Calculated properties

crystal  space group  functional  remark  excess enthalpy over a mechanical mixture of Pm3̄m RaTiO₃ and Pm3̄m RaZrO₃ [meV/atom]
cubic ordered RaZr₀.₅Ti₀.₅O₃  Fm3̄m, No. 225  PBE0  doubtful: it includes the strain energy of another functional's geometry  -7.207